Computed values

VHfS₄ (space group I4̄), no spin
functional: MS-B86bl
remark: doubtful: it includes the strain energy of another functional's geometry
total energy referenced to the ferromagnetically initialised calculation: 438.3 meV per V atom

BaVO2H (space group P4/mmm)
functional: AM05
enthalpy of formation: -2.0 eV atom⁻¹

Ba2MgSe2F2 (space group P-4m2), on the lattice of Ba2CdSe2F2
functional: HSE12
theoretical band gap Eg: 3.8 eV

Cd3ZnS3Te (space group P3m1), at 4 GPa
functional: hybrid DFT (HSE06)
relative volume change: -6.343 %

La₃YAu₄Sn₄ (space group C2/m)
functional: PET-OMat-S (machine-learned potential)
bulk modulus K: 68 GPa

Na2AgAsSeS3 (space group Cm)
functional: DFT (r2SCAN)
enthalpy of formation: -0.6 eV atom⁻¹

Co₃PdPt₂ (space group Amm2)
functional: DFT (PBEsol)
theoretical band gap Eg: 0.0 eV

AuRh7 (space group Fm-3m), +2.4% uniaxial strain along [110]
functional: r2SCAN+rVV10
DOS within ~0.2 eV of EF: 1.594 states/eV per atom
elastic strain energy: 7.816 meV per atom
uniaxial normal stress (compression negative): 7.161 GPa

AuCd-type MoPt, +3% biaxial strain in the (001) plane
functional: HSEsol
theoretical band gap Eg: 0.0 eV

Sc₃Ti₃FeBiSb (space group P6̄2c)
functional: PBEsol+DMFT
largest long-lived d-shell local moment in the paramagnetic state: 0.654 Bohr magnetons
largest unscreened (instantaneous) d-shell local moment: 1.915 Bohr magnetons
m*/m_band: 1.269

Ge3Sn3Si2 (space group Cm), +1.5% biaxial strain in the (001) plane, other dimensions held
functional: hybrid DFT (HSE06)
nearest-neighbor distance averaged over all atoms: 2.503 Å
min. Si–1NN distance: 2.400 Å
longest center-to-vertex distance in the Si coordination polyhedron: 2.650 Å

BaIn2O4 (space group P21/m), +1.6% biaxial strain in the (100) plane
functional: DFT (r2SCAN)
a-axis lattice constant: 6.351 Å
b-axis lattice constant: 4.428 Å
c: 8.225 Å
ρ_calc: 6.337 g/cm³
nearest-neighbor distance averaged over all atoms: 2.238 Å
min. In–1NN distance: 2.155 Å

ordered Al₂Sn₀.₅Si₀.₅Te (space group I4̄)
functional: DFT (r2SCAN)
remark: doubtful
electron band mass: 0.36 m0

Mg5Zn2Se3Te4 (space group R3m)
functional: PET-OMat-S+D3(BJ) (machine-learned potential)
atomic volume: 29 Å^3/atom

SnSe (space group P63/mmc)
functional: r2SCAN+rVV10
DOS within ~0.2 eV of EF: 0.178 states/eV per atom
average electron speed at the Fermi level: 6.265 10⁵ m/s
shear modulus (VRH average): 22.56 GPa
E_Hill: 58.85 GPa
ΔE relative to Pnma: 110.2 meV per atom
Poisson's ratio from the Hill-averaged bulk and shear moduli: 0.304
experimental value: SnSe (α, Pnma): shear modulus = 16 GPa, Young's modulus = 39 GPa, Poisson's ratio = 0.22

ilmenite-type ZnTiO3 (space group R-3)
functional: DFT (r2SCAN)
atomic volume: 10 Å^3/atom

Y₂Cu₄As₅ (space group I4/mmm)
functional: DFT (PBEsol)
elastic modulus C33: 135.3 GPa
elastic modulus C44: 51.22 GPa
Poisson's ratio from the Hill-averaged bulk and shear moduli: 0.299
polycrystalline P-wave velocity: 4.844 km/s
transverse elastic wave velocity in the polycrystal: 2.594 km/s
Debye temperature (elastic): 334.0 K

Y₄SnN₅ (space group I4/m)
functional: DFT (r2SCAN)
DOS within ~0.2 eV of EF: 0.237 states/eV per atom

ZrTaRu₂ (space group P4/mmm)
functional: DFT (PBEsol)
DOS within ~0.2 eV of EF: 0.823 states/eV per atom
average electron speed at the Fermi level: 3.400 10⁵ m/s

Co₃Pd₅ (space group Pmm2)
functional: SevenNet-0 (machine-learned potential)
remark: without LO-TO splitting
highest-frequency Γ mode without LO–TO splitting: 246 cm⁻¹

Y₂CuAgSe₄ (space group Pm)
functional: DFT (r2SCAN)
a-axis lattice constant: 6.602 Å
b-axis lattice constant: 4.149 Å
c: 7.205 Å
ρ_calc: 5.596 g/cm³
nearest-neighbor distance averaged over all atoms: 2.573 Å
lattice angle β of the conventional cell: 90.46 degrees

ordered LuTa₀.₅Nb₀.₅O₄ (space group P2), on the lattice of Gd2TaNbO8
functional: HSE06+BSE
remark: doubtful
binding energy E_bind of the lowest momentum-direct exciton: 1.359 eV
energy of the first bright exciton: 4.522 eV

LaSc₃O₆ (space group Imm2), -1% biaxial strain in the (010) plane
functional: AM05
theoretical band gap Eg: 3.6 eV

SiI₃At (space group Pmn2₁), at 2 GPa
functional: HSE06+D3
electron band mass: 0.66 m0